DFT results

Crystal & Space group & Case & Theory & net magnetic moment of the simulation cell (spin only) [μB] & Maximum atom-resolved spin moment [μB] \\
\hline
WO2 & No. 194 & neutral W_i, simulation box of 24 atoms & LDA & 0.000 & 0.001 \\